Calculated properties

AlAuCa [#62] by r²SCAN → magnetic moment 0.00 μ_B/atom
TaS3 [#12] by r2SCAN+rVV10 → magnetic moment 0.00 μ_B/atom
ZrYSi2O3N3 [#9] by r²SCAN → magnetic moment 0.00 μ_B/atom
HgCdC2O6 [#148] by HSE06 → magnetic moment 0.00 μ_B/atom
Ti8C4Bi [#12] by r²SCAN → magnetic moment 0.00 μ_B/atom
WTiCu6Te8 [#216] by r²SCAN → magnetic moment 0.00 μ_B/atom
Ga3ZnCdAs3S2 [#36] by r²SCAN → magnetic moment 0.00 μ_B/atom
Mg2Y [#139] by r²SCAN → magnetic moment 0.00 μ_B/atom
Si31C33 [#156] by r²SCAN → magnetic moment 0.00 μ_B/atom
HgAg2SiTe4 [#82] by r²SCAN → magnetic moment 0.00 μ_B/atom
Ru4Ag3Te8SeCl [#31] by r²SCAN → magnetic moment 0.00 μ_B/atom
TaAgS2 [#194] by r2SCAN+rVV10 → magnetic moment 0.00 μ_B/atom
HgZn4Si5As10 [P1] by r2SCANh → magnetic moment 0.00 μ_B/atom
Th4NdAs5 [#87] by r2SCAN+rVV10 (remark: 4f moments left out) → magnetic moment 0.00 μ_B/atom
AlFe2 [#139] by r²SCAN → magnetic moment 1.63 μ_B/atom
Ba2GeO4 [#14] by r²SCAN → magnetic moment 0.00 μ_B/atom
PdRb2Ge2Cl12 [#12] by r2SCAN+rVV10 → magnetic moment 0.00 μ_B/atom
Ga3Be2Co6Ti [#71] by r²SCAN → magnetic moment 0.00 μ_B/atom
Be4TeSe3 [#215] by r²SCAN → magnetic moment 0.00 μ_B/atom
CsPbH3 [R3m] by r²SCAN → magnetic moment 0.00 μ_B/atom
Zn2Rb2As2Br [#139] by r²SCAN → magnetic moment 0.00 μ_B/atom
YLu2 [#191] by r²SCAN → magnetic moment 0.00 μ_B/atom
Cu3RbO2 [#12] by HSE06 → magnetic moment 0.00 μ_B/atom
Ca2Na4O [#164] by r²SCAN (remark: the magnetic order is undecided) → magnetic moment 0.12 μ_B/atom